First-principles data

[HSEsol] monoclinic O7PbTi3 [P21/m], -3% uniaxial deformation along [100]: theoretical smallest direct gap = 3.577 eV